Calculations on the (100) face of Ga3NiSr (space group I4mm, #107) (thickness t = 4.3 Å) with r2SCAN+rVV10 yield a DOS near EF (about ±0.2 eV) of 0.660 states/eV per atom. With r2SCAN+SOC, we obtain for MgRuAs (space group P-62m) a DOS near EF (about ±0.2 eV) of 0.386 states/eV per atom.